Calculations on Gd,F-codoped polar orthorhombic ZrO2 (Pca2₁) with Gd on 3.12% of cation sites and F on 1.56% of anion sites (zero stress, one Zr31GdO63F SQS supercell, coherent switching, oxygen moving across the cation planes, Pbcm pathway) with LDA (remark: the same calculation in r2SCAN+rVV10 missed its lab check; real films switch at far lower fields) yield an ideal coercive field from the steepest point of the switching energy profile, forward of 14.2 MV/cm and a homogeneous-switching coercive field from the path's steepest slope, backward of 14.3 MV/cm.
Calculations on Ta substituting for Ga (TaGa) in AsGa with DD-RSH-CAM yield an emission bandwidth at 300 K for electron capture by a center of charge +1 of 0.19 eV.
With PBEsol, we obtain for the band of the antisymmetric Si-H stretch of SiH3 bonded to Si (2 modes per cell) at the reacting site after the step Si2H6(g) → SiH3* + SiH3* (at the two atoms of one dimer (bare Si and bare Ge)) on Si(001)-(2×1) surface terminated with hydrogen except at the reaction site (lateral cell size 2.4 nm²) (remark: not checked against measurements; the product may have lower forms; rough, from few k-points) a sum of the two in-plane components of the infrared intensity per cell of 210 km/mol.
With r2SCAN ΔSCF on r2SCAN+rVV10 geometries, we obtain for a surface Cu atom (bonded to 9 Cu, and to Br of the adsorbate; level with the adsorbate-free surface's top heavy atom; one of 6 alike) beside reacted Br2 (split into 2 × Br (on Cu)) on bare Cu(111) (coverage 1.14 per nm²) (remark: other products may be lower) a Cu 2p3/2 core-level binding energy (CLBE, Fermi-level reference, aligned to one measured peak) of 932.62 eV, a Cu 2p3/2 chemical shift referenced to the substrate's own Cu 2p3/2 line of -0.19 eV, an initial-state term of ΔEB(Cu 2p3/2) relative to the substrate line of -0.30 eV and a core-hole screening contribution to the Cu 2p3/2 BE shift relative to the substrate signal of 0.11 eV.
Calculations on the reaction HfCl4 → HfCl3* + Cl* at a full inhibitor layer of trimethoxy(propyl)silane (bound by Si(nPr)(OMe)3 + H* → SiC5H13O2* + CH4O; 2.5 per nm²), less one molecule per cell, on amorphous HfO2 with 6.7 OH per nm² (1.19 nm² cell) with ωB97M-V//r2SCAN+rVV10 (remark: not checked against measurements; one patch of a glass that a learned potential made) yield an energy of the adsorbed products relative to the separated reactants of -1.43 eV.
Calculations on the gas-phase reaction SEt → S + Et with a collision-limit estimate on CCSD(T)//PBE0-D3(BJ) (remark: not checked against measurements) yield a maximum possible log10 k∞ at 200 °C, k∞ in s⁻¹ of -14.9, a maximum possible log10 k∞ at 300 °C, k∞ in s⁻¹ of -9.3 and a maximum possible log10 k∞ at 400 °C, k∞ in s⁻¹ of -5.4.
With PBEsol, we obtain for the band of the Hf-Cl stretch of Cl bonded to Hf (one mode per cell) at the reacting site before the step O-H* + (O)2HfCl2* → (O)3HfCl* + HCl (earlier: HfCl4 binds at O-H and loses Cl as HCl, then the grafted group loses Cl as HCl to another O-H) on amorphous SiO2 with 4.1 OH per nm² (1.5 nm² cell) (remark: one small patch, and a learned potential made the glass) an average length of the stretching bonds of 2.305 angstrom.
Calculations on one Ta atom on suspended single-layer 1T-SnS2 with a closest-spaced pair of V_S, one per face with rev-vdW-DF2 on r2SCAN+rVV10 geometries (remark: the same calculation in r2SCAN+rVV10 missed its lab check) yield a relative energy of the permeation transition state (reference: isolated atom) of -6.92 eV and a transition-state energy of through-layer migration, adatom on the pristine layer as reference of 0.50 eV.
Calculations on Ge substituting for Al at the 180° domain wall on (21-30) in wurtzite AlN (an IDB* broken by a kink at every 2.5 cells, which steps forward by shifting these kinks along, carrying one defect of charge +1 on every 82 Å² of wall) with PBEsol on r2SCAN+rVV10 geometries (remark: not checked against measurements; uncorrected for its images' field, which can attract the wall) yield a defect–domain-wall binding energy (positive = attractive) of 0.009 eV and a magnitude of the energy change of the defect from one domain to the other of 0.000 eV.
With PBEsol ΔSCF on HSE06 geometries, we obtain for an N atom (bonded to 1 H at 1.02 Å and 3 Ga at 1.94 to 1.96 Å; 1.0 Å into the GaN from the interface at the N face (000-1) of GaN) in a stack of Al2SiO5-covered GaN(0001) (remark: atoms' shifts narrowly missed their lab check; one small model of the interface) a N 1s core-level shift with respect to the mean binding energy in the GaN interior of 0.84 eV, an initial-state N 1s CLS (vs. GaN interior average) of 0.25 eV and a total minus initial-state N 1s core-level shift (both relative to the mean line inside the GaN) of 0.59 eV.
With r²SCAN, we obtain for a Zn atom (bonded to 5 O; 3.52 Å from the defect) at interstitial H (charge -1; as H on metal; nearest metals Ga at 1.6 Å, Zn at 2.1 Å, In at 3.1 Å, Zn at 3.2 Å and In at 3.3 Å) in amorphous In-Ga-Zn oxide (In:Ga:Zn = 3:1:2) (remark: such values missed their lab check; a learned potential made the glass; usually not the lowest form at this charge; includes a lasting rearrangement of the glass) a zinc-67 quadrupolar coupling C_Q of -23.3 MHz and a quadrupole asymmetry parameter η of 0.79.
Calculations on F on C's site in 4H-SiC [P63mc] (4H polytype, charge +3, Cs symmetry, atom: the defect's F, with 4 Si as neighbours) with r²SCAN yield an ωE (stiffest axis, all other atoms clamped) of 251 cm^-1, a single-atom vibrational frequency along the axis of intermediate stiffness with all other atoms frozen of 222 cm^-1 and a lowest principal Einstein frequency of the atom with the rest of the lattice held fixed of 208 cm^-1.